* KLu<sub>2</sub>NbO<sub>6</sub> (C2/m): r2SCAN mean separation ⟨d⟩ between niobium and its 5 closest neighbors 1.933 Å